compound & case & method & remark & isotropic hyperfine constant a(²⁹Si) [MHz] & silicon-29 dipolar hyperfine coupling constant (A∥ − A$_{iso}$)/2 [MHz] \\
\hline
Si & Os$_{\mathrm{i}}$ center, charge +1, spin 1/2, about D2d symmetry, nucleus: Si with 4 Si at 2.33 to 2.39 Å and 1 Os at 2.46 Å, 2.46 Å from the atom with the most spin, mean of 4 alike & PBEsol on HSE06 geometries & sensitive to the k-mesh; the isotropic part lacks core polarization & -8.08 & -7.34 \\